Calculated properties

TiVO4 (001) surface (P21/m, #11), film 17.9 angstroms in thickness
functional: PBEsol
E_vac − E_VBM: 4.46 eV

LaYCu2O4 (11-20) surface (P-3m1, #164), film 5.5 angstroms in thickness
functional: vdW-DF3-opt2
E_vac − E_VBM: 3.75 eV

MgCd3STe3 (11-20) surface (R3m, #160), film 8.9 angstroms in thickness
functional: HISS
E_vac − E_VBM: 6.36 eV

SiGe (001) surface (P4122, #91), H-passivated thin film, t = 6.9 Å
functional: GAM
E_vac − E_VBM: 5.23 eV

ZrMoSe4, 2D sheet
functional: PBEsol
E_vac − E_VBM: 5.81 eV

Cs2TeCl4Br2 (I4/mmm), (100) surface, 11.3 Å film
functional: PBEsol+D3(BJ)
E_vac − E_VBM: 6.27 eV

BaZn2Sb2 (P-3m1), (11-20) surface, 9.1 Å film
functional: HSE06
E_vac − E_VBM: 3.82 eV

BaLa2SnO6 (001) surface (P21/c, #14), film 13.1 angstroms in thickness
functional: PBEsol
E_vac − E_VBM: 3.84 eV

SbAsTe3 (C2/m, #12), 2D sheet, 2-layer stack
functional: LDA
E_vac − E_VBM: 4.70 eV

TiGeN2O (010) surface (Cc, #9), film 6.0 angstroms in thickness
functional: HISS
E_vac − E_VBM: 6.63 eV

CdHg2ZnS4 (11-20) surface (P3m1, #156), film 10.1 angstroms in thickness
functional: GAM
E_vac − E_VBM: 5.82 eV

AgOF (010) surface (C2/m, #12), film 4.8 angstroms in thickness
functional: r2SCAN
E_vac − E_VBM: 5.78 eV

SrYAgSTe2 (Cmcm), (010) surface, 21.4 Å film
functional: PBEsol
E_vac − E_VBM: 3.36 eV

AgAsO3 (10-11) surface (R-3, #148), film 12.4 angstroms in thickness
functional: HSE06
E_vac − E_VBM: 7.50 eV

SrCuSF (100) surface (P4/nmm, #129), film 5.8 angstroms in thickness
functional: SG4
E_vac − E_VBM: 3.38 eV

BeZn2S3 (010) surface (Imm2, #44), film 16.5 angstroms in thickness
functional: r2SCAN+D3(BJ)-ATM
E_vac − E_VBM: 6.24 eV